Calculated properties

## HgZn2Si3As6 (Fdd2)
r²SCAN results
ρ: 5.37 g/cm³
formation energy with respect to competing phases: 19 meV atom⁻¹
cohesive energy per atom: 3.08 eV/atom

## As<sub>2</sub>GeO<sub>7</sub> (P1, No. 1)
r²SCAN+rVV10 results
electron effective mass for density of states calculations: 0.47 m_0
hole density-of-states effective mass: 7.18 m_0
smallest splitting between the lowest and next conduction bands near the conduction band minimum: 2.23 eV
lightest principal electron mass: 0.44 m_0
electron effective mass in the heaviest direction: 0.53 m_0
energy separation between the CBM and the opposite-spin conduction band edge: 0.00 eV

## MnMo<sub>5</sub>O<sub>36</sub>Y<sub>18</sub> (P-1, No. 2)
r²SCAN+U results
B<sub>0</sub>: 158 GPa

## KNaPtSiTe4 (I4/mcm)
HSE results
theoretical E<sub>g</sub> (direct): 2.05 eV
theoretical band gap in the presence of spin-orbit coupling: 1.62 eV

## GeAs2Te4 (R3m)
HSE results
theoretical electronic band gap: 0.0 eV

## K<sub>2</sub>NiO<sub>2</sub> (I4/mmm, No. 139), element: O
r²SCAN+U results
formation energy of a surface O vacancy: 4.49 eV

## ThGe (P63/mmc), (0001) surface
r²SCAN results
surface energy γ: 1.6 J m⁻²

## α-N<sub>4</sub>Se<sub>4</sub>, (201) surface plane
r²SCAN+rVV10 results
surface energy γ: 0.2 J m⁻²